DFT results

SnCu$_2$O$_3$ [Imm2], (051) surface plane, terminated by O over SnO by r²SCAN → work function 5.05 eV
β-TaON [P21/c], W on Ta's site by r2SCAN with HSE06 band edges → zero phonon line (hole capture at charge 0) 2.47 eV, relaxation energy (hole capture at charge 0) 0.41 eV, mean phonon energy (hole capture at charge 0) 81 meV, lower bound on the Huang Rhys factor (hole capture at charge 0) 5.0, classical barrier to nonradiative capture (hole capture at charge 0) 2.63 eV, emission peak if radiative (hole capture at charge 0) 2.06 eV
CdSiSb$_2$ [I$\bar{4}$2d], Pm$_\text{Cd}$ defect by r2SCAN+rVV10 with HSE06 band edges (remark: further charges may be stable) → emission width at 300 K (hole capture at charge -1) 0.25 eV
Pd$_7$Tb$_3$P$_4$ [C2/m], (112) surface plane, terminated by PdP over P by r²SCAN → tensile surface stress averaged over directions 1.5 N/m
BiSb$_3$S$_6$ [P2$_1$/m], (10$\bar{1}$) surface plane, terminated by Sb over S and S, from the bulk band edges by r2SCAN+rVV10 → electron affinity 4.06 eV
Cs2LiScCl6 [R-3m], substitutional O impurity at the Cl site, site 18h at 0.16 0.84 0.04 by r2SCAN+rVV10 with HSE06 band edges → unpaired electrons (charge +1) 0.00, unpaired electrons (charge 0) 1, unpaired electrons (charge -1) 0.00
tetragonal C4H6AgN3 [I-42d], self-trapped electron polaron by r2SCAN+rVV10 → trapping energy 0.65 eV, level below conduction band 2.18 eV, distortion energy 1.50 eV, hopping barrier 0.29 eV
YLaTe$_3$ [Cmcm], F$_\text{Te}$ defect, 8f position, fractional coordinates 0, 0.35, 0.56, synthesis conditions most favouring the defect by r2SCAN+rVV10 with HSE06 band edges → formation energy with Fermi level in mid gap 0.94 eV
Co$_3$YP$_2$ [Pmmn], (001) surface plane, terminated by Y over 2 Co by r²SCAN → tensile surface stress averaged over directions -0.4 N/m
Ga$_{0.375}$In$_{0.625}$Se [R3m], chemically disordered alloy by r2SCAN+rVV10 → mixing energy 11.7 meV/atom, interaction parameter 0.100 eV per shared site, density 5.32 g/cm³, volume above Vegard's law 0.3 %
Mo$_{10}$Ag$_6$O$_{33}$ [P$\bar{1}$], V$_\text{Ag}$ defect, 2i site at (0.35, 0.01, 0.25), in equilibrium with the host's decomposition products by r2SCAN with HSE06 band edges (remark: further charges may be stable) → formation energy with Fermi level in mid gap 0.67 eV
TiHfN [Cmmm], (110) surface plane, terminated by a half-occupied layer of Ti over Hf by r²SCAN → work function 4.00 eV